orthorhombic Ag₂Ga₂TeSe₃ in Fmm2, #42
functional: GGA-PBEsol
calculated band gap: 0.00 eV

monoclinic Cd₂Hg₂ZnS₅ in Cm, #8
functional: GGA-PBEsol
energy of formation: -0.47 eV/atom